The point defect F_S in galena (PbS) (μi = μi(pure element) for every species) was studied in rev-vdW-DF2 with HSE06 band edges (remark: not checked against measurements), where its defect formation energy at mid-gap equals -1.93 eV and its thermodynamically stable charge state at EF = E_VBM + Eg/2 equals 1 e.